gaseous TaH2(SiH2Cl)Cp2 was studied in ωB97X-D3(BJ), where its total dipole moment equals 5.22 D.

The complex formed by a F atom occupying an O lattice site and a Zr atom occupying a La lattice site in hexagonal La2O3 (charge +1, spin 1/2, on the O site with 6 La at a mean 2.73 Å, about C1 symmetry, nucleus: La with 7 O at 2.31 to 2.80 Å, 3.73 Å from the atom with the most spin) was studied in HSE06 hybrid DFT (remark: hardly checked against measurements for such a metal; the isotropic part lacks core polarization), where its A_iso(¹³⁹La) equals 49.6 MHz and its b(¹³⁹La) (A∥ = a_iso + 2b) equals -0.98 MHz.

A C atom (in a molecule with no bond to the surface; bonded to 3 H and N; one of 4 alike) of intact adsorbed SiMe2(NMe2)2 on Ru(0001) with one fcc-bound H atom per top-layer Ru atom (coverage = 0.99/nm2) was studied in RPBE ΔSCF on r²SCAN+rVV10 geometries (remark: not checked against measurements; at best metastable, as a reacted form is lower), where its C 1s CLS (reference: C bonded to 3 H and N in gaseous BDMADMS, adsorbate-free surface WF added) equals -0.84 eV.

Within r²SCAN-D4//ωB97X-D3(BJ), the reactant complex of the gas-phase silylation CoCl2 + Si2H6 → Co(SiH3)Cl + SiH3Cl (quartet) (remark: not checked against measurements) is found to have a ΔH(298 K) relative to separated reactants of -47.8 kJ/mol.

a C vacancy near the interface of SiO2 on 4H-SiC(1-100) (1.2 Å into the 4H-SiC from interface 2, at a site bonded to 4 Si) was studied in HISS (remark: one site in one model; the same calculation in HSE06 missed its lab check), where its effective electron correlation energy, U_eff, of the defect in charge state 0 equals 1.66 eV.

the Ti impurity in a Σ3 [1-10](112) symmetric tilt boundary of FCC Rh (Rh-site substitution, solute areal density 1.41 nm⁻²) was studied in r²SCAN + Landauer transport (remark: this method missed its lab check on pure metals' clean boundaries; may not be converged), where its excess specific resistance relative to the clean boundary equals 0.044 fΩ m², its resistance-area product equals 0.412 fΩ m², its average reflection probability R equals 48.8 % and its G/A (Landauer) equals 1.185 ×10¹⁵ S/m².

Within PBEsol (partly with r²SCAN force constants) + T-matrix and Boltzmann transport, a Sr atom occupying a Ga lattice site in ZnInGaO4 (R3m) (ordered structure, charge state -1, phonon-carrier scattering neglected, defect concentration 1×10²⁰ cm⁻³, directionally averaged) (remark: the same calculation in r2SCAN missed its lab check on dopants that give free carriers; the real, disordered material conducts heat much less well) is found to have a κ_lat at room temperature with the defects modeled as pure mass disorder of 22.6 W/m-K.

Within r²SCAN+rVV10 with PBEsol's Born charges and ε∞, perovskite BaTiO3:Bi,Sc (2 Bi_Ba + 2 Sc_Ti per 8 f.u.) (single SQS, zero stress, Cm, pseudocubic a ≤ b ≤ c, monodomain, 0 K, clamped) (remark: this method missed its lab check; the cell is polar, so this may be a frozen ferroelectric's response) is found to have a b-axis relative permittivity between −1 and +1 MV/cm of 71.7, a polarisation response to a 1 MV/cm field along b, in the less polarisable sense of 6.09 μC/cm², an energy stored per unit volume in a 1 MV/cm field along the stiffer of the ±b directions of 3.04 J/cm³, an induced dipole moment per unit volume at 1 MV/cm along the dielectrically softer sense of b of 6.43 μC/cm² and a stored energy density ∫E dP from 0 to 1 MV/cm along b, on the softer side of the P–E curve of 3.22 J/cm³.

C2H2* → CHC* + H* on Al-precovered Al/Rh-terminated RhAl(110) (15.8 Al/nm²) (1.01 nm² of surface per periodic cell) was studied in harmonic transition-state theory on rev-vdW-DF2 (remark: this method missed its lab check on clean surfaces' barriers; the surface itself rearranges; an adsorbed state may be short-lived), where its log10 of the reverse rate constant in s⁻¹ at 300 °C, per site at unit coverages equals 5.1.

Within RPBE//rev-vdW-DF2, the surface reaction AlF_ad → Al_ad + F_ad on the Al termination of Ni2Al3(10-11) (remark: this method puts whole depositions too far uphill) is found to have a reaction energy for separately adsorbed reactants and products of -0.06 eV.

[Pd(C3H3O4)(H2O)3]⁺ dissolved in water (square planar, singlet, ligand bound by 1 carboxyl O, protonated at carboxyl O; ligand, in any protonation state: malonate) was studied in ωB97M-V/SMD//B3LYP-D4 with no outer waters, where its HOMO energy level (E_HOMO) equals -10.592 eV, its energy of the lowest unoccupied molecular orbital (which may be diffuse) equals -0.805 eV, its continuum solvation energy equals -396.4 kJ/mol and its dipole moment (origin at the center of mass) equals 21.59 D.

Si on In's site next to Zn on Ga's site in CuAu-I ordered InGaAs2 (P-4m2) (In and Ga in alternate (001) planes (the real alloy is mostly random), charge 0, C1 symmetry, atom: the defect's Si, with 4 As as neighbours) was studied in r2SCAN meta-GGA, where its largest eigenvalue of the on-site force-constant matrix (all other atoms held fixed) equals 11.7 eV/Å², its on-site force constant along the intermediate principal axis (all other atoms fixed) equals 10.6 eV/Å² and its on-site force constant along the softest direction (all other atoms fixed) equals 10.5 eV/Å².